Simulation summary

We ran HSE06//r²SCAN+rVV10 on the reaction O(surface) + H2S(g) → S(surface) + H2O(g) on initially bare amorphous-phase Al2O3 with 0.9 × 10¹⁴ S atoms/cm² incorporated in place of O (lateral cell area of 1.11 nm²) (remark: not checked against measurements; one patch of a glass that a learned potential made) and found that its ΔE_r averaged over coverage from 0 to this value is 0.10 eV.
We ran HSE06//r²SCAN+rVV10 on the reaction I(g) → I(surface) on InP (110) surface, bare before adsorption, with 10.9 × 10¹⁴ I atoms/cm² adsorbed (lateral cell area of 1.47 nm²) (remark: r2SCAN+rVV10 missed its lab check on metals; a rebuilt layer, which a real surface needn't reach) and found that its ΔE_r averaged over coverage from 0 to this value is -1.76 eV.
When the reaction NH2(surface) + 1/2 Cl2(g) → Cl(surface) + 1/2 N2(g) + H2(g) on GaN (10-10) slab with every top Ga bonded to one NH2 and every top N to one H, after swapping 2.0 NH2/nm² for Cl (lateral cell area of 0.99 nm²) is calculated with rev-vdW-DF2//r²SCAN+rVV10 (remark: not checked against measurements), the ΔE_r averaged over coverage from 0 to this value is -1.12 eV.
We ran r²SCAN+rVV10 on the reaction I(g) → I(surface) on Au(100) surface carrying 8.9 adsorbed iodine atoms per nm², with no termination before adsorption (lateral cell area of 1.34 nm²) (remark: this method missed its lab check; a rebuilt layer, which a real surface needn't reach) and found that its ΔE_r averaged over coverage from 0 to this value is -2.04 eV.
We ran RPBE//r²SCAN+rVV10 on the reaction S(g) → S(surface) on Rh(100) surface carrying 0.9 adsorbed sulfur atoms per nm², with no termination before adsorption (lateral cell area of 1.15 nm²) (remark: r2SCAN+rVV10 missed its lab check) and found that its ΔE_r averaged over coverage from 0 to this value is -5.44 eV.
We ran rev-vdW-DF2//r²SCAN+rVV10 on the reaction O(surface) + F2(g) → 2 F(surface) + 1/2 O2(g) on fluorinated monoclinic HfO2(001), with 7.6 bridging F per nm², after replacing 1.9 O per nm² by 2 F each (1.05 nm² cell) (remark: not checked against measurements; a rebuilt layer, which a real surface needn't reach; the starting surface has a lower form) and found that its ΔE_r averaged over coverage from 0 to this value is -4.70 eV.
When the reaction N(surface) + 3/2 Cl2(g) → 3 Cl(surface) + 1/2 N2(g) on initially bare VN(100), after replacing 3.0 N per nm² by 3 Cl each (0.67 nm² cell) is calculated with RPBE//r²SCAN+rVV10 (remark: not checked against measurements; a rebuilt layer, which a real surface needn't reach; its electronic state is in doubt), the ΔE_r averaged over coverage from 0 to this value is -3.35 eV.
We ran r²SCAN+rVV10 on the reaction HCl(g) → Cl(surface) + 1/2 H2(g) on Cl/Si0.5Ge0.5(100)-p(2×2) (buckled dimers) at 3.3 Cl nm⁻², from the clean surface (lateral cell area of 1.23 nm²) (remark: this method missed its lab check on metals; one random arrangement of the alloy) and found that its ΔE_r averaged over coverage from 0 to this value is -1.66 eV.
When the reaction Cl(g) → Cl(surface) on clean C(100)-(2×1) surface of diamond, with symmetric dimers, after uptake of 7.9 Cl atoms/nm² (lateral cell area of 1.01 nm²) is calculated with RPBE//r²SCAN+rVV10 (remark: r2SCAN+rVV10 missed its lab check on metals; r2SCAN+rVV10's magnetism here may be an artefact), the ΔE_r averaged over coverage from 0 to this value is -2.81 eV.
We ran r²SCAN+rVV10 on the reaction 1/2 F2(g) → F(surface) on Pd(111) surface carrying 11.4 adsorbed fluorine atoms per nm², with no termination before adsorption (lateral cell area of 0.79 nm²) (remark: this method missed its lab check; a rebuilt layer, which a real surface needn't reach; its electronic state is in doubt; r2SCAN+rVV10's magnetism here may be an artefact) and found that its ΔE_r averaged over coverage from 0 to this value is -2.28 eV and its mean differential reaction energy over the coverage step from 7.6 per nm² to this coverage is -2.09 eV.
We ran r²SCAN+rVV10 on the reaction O(surface) + Br2(g) → 2 Br(surface) + 1/2 O2(g) on rearranged form of bare monoclinic ZrO2(001), after replacing 5.6 O per nm² by 2 Br each (1.07 nm² cell) (remark: not checked against measurements; a rebuilt layer, which a real surface needn't reach) and found that its ΔE_r averaged over coverage from 0 to this value is 0.13 eV.
When the reaction HF(g) → HF(surface, split or whole) on fluorinated anatase TiO2(001), with 4.7 terminal F per nm², after adsorbing 6.2 HF per nm² (1.28 nm² cell) is calculated with RPBE//r²SCAN+rVV10 (remark: not checked against measurements; a rebuilt layer, which a real surface needn't reach), the ΔE_r averaged over coverage from 0 to this value is -0.57 eV and the mean differential reaction energy over the coverage step from 4.7 per nm² to this coverage is -0.47 eV.
We ran r²SCAN+rVV10 on the reaction 1/2 Cl2(g) → Cl(surface) on initially bare Ru(10-10), after adsorbing 4.4 Cl per nm² (0.92 nm² cell) (remark: this method missed its lab check; its electronic state is in doubt; r2SCAN+rVV10's magnetism here may be an artefact) and found that its ΔE_r averaged over coverage from 0 to this value is -2.85 eV and its mean differential reaction energy over the coverage step from 2.2 per nm² to this coverage is -2.88 eV.
When the reaction 1/2 S2(g) → S(surface) on Ir(100) surface carrying 10.2 adsorbed sulfur atoms per nm², with no termination before adsorption (lateral cell area of 1.18 nm²) is calculated with rev-vdW-DF2//r²SCAN+rVV10 (remark: r2SCAN+rVV10 missed its lab check), the ΔE_r averaged over coverage from 0 to this value is -2.44 eV and the mean differential reaction energy over the coverage step from 6.8 per nm² to this coverage is -0.66 eV.
We ran RPBE//r²SCAN+rVV10 on the reaction 1/2 O2(g) → O(surface) on Ag(111) surface carrying 3.5 adsorbed oxygen atoms per nm², with no termination before adsorption (lateral cell area of 0.86 nm²) (remark: r2SCAN+rVV10 missed its lab check) and found that its ΔE_r averaged over coverage from 0 to this value is -0.03 eV and its mean differential reaction energy over the coverage step from 1.2 per nm² to this coverage is -0.06 eV.
When the reaction 1/2 I2(g) → I(surface) on bare buckled-dimer Si(100), p(2×2) cell, following iodine adsorption to 6.8 × 10¹⁴ cm⁻² (lateral cell area of 1.18 nm²) is calculated with RPBE//r²SCAN+rVV10 (remark: r2SCAN+rVV10 missed its lab check on metals), the ΔE_r averaged over coverage from 0 to this value is -1.29 eV and the mean differential reaction energy over the coverage step from 5.1 per nm² to this coverage is -0.90 eV.